First-principles data

Formula; System; Theory; Remark; Result
a-InGaZnO4 at a low density of 5.53 g/cm³; "In atom (with a share of the trapped electrons; neighbours O at 2.12, 2.26, 2.29 and 2.48 Å; nearest metal In at 2.89 Å; 1.85 Å from the defect) at an O vacancy (charge 0; the missing O was bonded to 2 In and 1 Ga; nearest metals In at 1.9 Å, In at 2.0 Å, Ga at 2.9 Å, Zn at 3.9 Å and Zn at 4.0 Å)"; r2SCAN ΔSCF; "not checked against measurements; a learned potential made the glass"; core-level In 3d binding-energy shift (relative to its element's mean in the defect-free film) -0.07 eV
amorphous In-Ga-O with In:Ga = 1:1; "In atom (with a share of the trapped electrons; neighbours O at 2.09, 2.19, 2.29 and 2.38 Å; nearest metal In at 2.87 Å; 1.55 Å from the defect) at an O vacancy (charge 0; the missing O was bonded to 2 In and 1 Ga; nearest metals In at 1.6 Å, In at 1.8 Å, Ga at 2.2 Å, Ga at 3.6 Å and Ga at 3.7 Å)"; LAK ΔSCF on r2SCAN geometries; "not checked against measurements; a learned potential made the glass"; core-level In 3d binding-energy shift (relative to its element's mean in the defect-free film) -0.61 eV
a-In2O3; "In atom (neighbours O at 2.06, 2.11, 2.15, 2.21, 2.21 and 2.57 Å; nearest metal In at 3.20 Å; 2.77 Å from the defect) at interstitial H (charge +1; as a hydroxyl; nearest metals In at 2.6 Å, In at 2.6 Å, In at 2.8 Å, In at 2.8 Å and In at 3.5 Å)"; r2SCAN ΔSCF; "not checked against measurements; a learned potential made the glass; without the cell's charged background, about 0.2 eV higher per unit of positive charge"; core-level In 3d binding-energy shift (relative to its element's mean in the defect-free film) 0.07 eV
amorphous indium gallium zinc oxide with an atomic ratio of In:Ga:Zn = 4:2:3; "In atom (neighbours O at 2.12, 2.19, 2.21, 2.24 and 2.30 Å; H at 1.83 Å; nearest metal Ga at 3.14 Å; 1.83 Å from the defect) at interstitial H (charge -1; as H on metal; nearest metals In at 1.8 Å, In at 2.1 Å, Zn at 2.5 Å, Ga at 2.5 Å and Zn at 3.2 Å)"; r2SCAN ΔSCF; "not checked against measurements; a learned potential made the glass; usually not the lowest form at this charge; without the cell's charged background, about 0.2 eV higher per unit of positive charge"; core-level In 3d binding-energy shift (relative to its element's mean in the defect-free film) -0.26 eV
amorphous indium gallium zinc oxide with an atomic ratio of In:Ga:Zn = 2:1:1; "In atom (with a share of the trapped electrons; neighbours O at 2.11, 2.20, 2.23, 2.37 and 2.41 Å; nearest metal Ga at 2.87 Å; 1.83 Å from the defect) at an O vacancy (charge 0; the missing O was bonded to 1 In, 1 Ga and 1 Zn; nearest metals Ga at 1.4 Å, In at 1.8 Å, Zn at 2.0 Å, In at 3.6 Å and In at 3.8 Å)"; HSE06 ΔSCF on r2SCAN geometries; "not checked against measurements; a learned potential made the glass"; core-level In 3d binding-energy shift (relative to its element's mean in the defect-free film) -0.49 eV
amorphous indium gallium zinc oxide with an atomic ratio of In:Ga:Zn = 5:1:3; "In atom (with a share of the trapped electrons; neighbours O at 2.06, 2.13 and 2.20 Å; nearest metal Zn at 2.56 Å; 2.83 Å from the defect) at interstitial H (charge -1; as a hydroxyl; nearest metals Zn at 2.7 Å, In at 2.8 Å, In at 2.8 Å, In at 2.8 Å and Zn at 2.9 Å)"; HSE06 ΔSCF on r2SCAN geometries; "not checked against measurements; a learned potential made the glass; it may ionize in a larger cell; metals trap two of the electrons, and in HSE06 such forms are almost never as stable as charge +1; includes a lasting rearrangement of the glass; without the cell's charged background, about 0.2 eV higher per unit of positive charge"; core-level In 3d binding-energy shift (relative to its element's mean in the defect-free film) -0.44 eV
amorphous indium gallium zinc oxide with an atomic ratio of In:Ga:Zn = 3:2:1; "In atom (with a share of the trapped electrons; neighbours O at 2.10, 2.13, 2.35 and 2.41 Å; nearest metal In at 2.89 Å; 2.85 Å from the defect) at interstitial H (charge -1; as a hydroxyl; nearest metals Zn at 2.3 Å, In at 2.5 Å, Ga at 2.6 Å, In at 2.8 Å and In at 3.4 Å)"; HSE06 ΔSCF on r2SCAN geometries; "not checked against measurements; a learned potential made the glass; it may ionize in a larger cell; metals trap two of the electrons, and in HSE06 such forms are almost never as stable as charge +1; without the cell's charged background, about 0.2 eV higher per unit of positive charge"; core-level In 3d binding-energy shift (relative to its element's mean in the defect-free film) -0.96 eV
amorphous indium gallium zinc oxide with an atomic ratio of In:Ga:Zn = 1:3:2; "metal with a share of the trapped electrons at an O vacancy holding one H (charge -1; with two electrons trapped on metals)"; HSE06 ΔSCF on r2SCAN geometries; "not checked against measurements; a learned potential made the glass; without the cell's charged background, about 0.2 eV higher per unit of positive charge; some sites may ionize in a larger cell; some sites include a lasting rearrangement of the glass; most sites are probably less stable than at charge +1"; "core-level In 3d binding-energy shift (relative to its element's mean in the defect-free film, mean over 10 sites where that is In) -0.54 eV; core-level In 3d binding-energy shift (relative to its element's mean in the defect-free film, lowest of 10 sites where that is In) -1.10 eV; core-level In 3d binding-energy shift (relative to its element's mean in the defect-free film, highest of 10 sites where that is In) -0.20 eV; core-level In 3d binding-energy shift (relative to its element's mean in the defect-free film, mean over the 3 sites where it's bonded to 3 O) -0.54 eV; core-level In 3d binding-energy shift (relative to its element's mean in the defect-free film, mean over the 7 sites where it's bonded to 4 O) -0.54 eV"
amorphous In-Ga oxide (In:Ga = 3:1); "In atom (neighbours O at 2.05, 2.15, 2.19, 2.19, 2.35 and 2.64 Å; nearest metal Ga at 3.04 Å; 3.16 Å from the defect) at interstitial H (charge +1; as a hydroxyl; nearest metals In at 2.5 Å, In at 2.7 Å, In at 2.7 Å, Ga at 2.8 Å and Ga at 2.9 Å)"; HSE06 ΔSCF on r2SCAN geometries; "not checked against measurements; a learned potential made the glass; includes a lasting rearrangement of the glass; without the cell's charged background, about 0.2 eV higher per unit of positive charge"; core-level In 3d binding-energy shift (relative to its element's mean in the defect-free film) 0.12 eV
amorphous indium gallium zinc oxide with an atomic ratio of In:Ga:Zn = 1:1:2; "In atom (neighbours O at 2.07, 2.10, 2.13, 2.15 and 2.38 Å; nearest metal Ga at 3.10 Å), quenched sample no. 3, free of defects"; LAK ΔSCF on r2SCAN geometries; "not checked against measurements; a learned potential made the glass"; core-level In 3d binding-energy shift (relative to its element's mean in the defect-free film) 0.10 eV
amorphous In-Zn-O with In:Zn = 1:1; "In atom (neighbours O at 2.14, 2.17, 2.25, 2.32 and 2.41 Å; H at 1.81 Å; nearest metal Zn at 3.06 Å; 1.81 Å from the defect) at an O vacancy holding two H (charge 0; as two H on metals; the missing O was bonded to 4 In; nearest metals In at 2.1 Å, In at 2.2 Å, In at 2.2 Å, In at 2.3 Å and Zn at 3.5 Å)"; LAK ΔSCF on r2SCAN geometries; "not checked against measurements; a learned potential made the glass"; core-level In 3d binding-energy shift (relative to its element's mean in the defect-free film) -0.05 eV
amorphous indium gallium zinc oxide with an atomic ratio of In:Ga:Zn = 2:2:1; "In atom (with a share of the trapped electrons; neighbours O at 2.10, 2.12, 2.32 and 2.40 Å; nearest metal In at 2.77 Å; 2.47 Å from the defect) at interstitial H (charge -1; as a hydroxyl; nearest metals In at 2.5 Å, In at 2.7 Å, Ga at 2.8 Å, In at 2.8 Å and In at 2.9 Å)"; HSE06 ΔSCF on r2SCAN geometries; "not checked against measurements; a learned potential made the glass; metals trap two of the electrons, and in HSE06 such forms are almost never as stable as charge +1; without the cell's charged background, about 0.2 eV higher per unit of positive charge"; core-level In 3d binding-energy shift (relative to its element's mean in the defect-free film) -0.37 eV